First-principles data

Crystal, Space group, Functional, Remark, Excess enthalpy over a mechanical mixture of R-3m CsKO₈Cl₂ and R-3m CsKO₈Br₂ [meV per atom]
ordered Cs₀.₅K₀.₅O₄Br₀.₅Cl₀.₅, No. 160, LAK, doubtful: it includes the strain energy of another functional's geometry, 0.672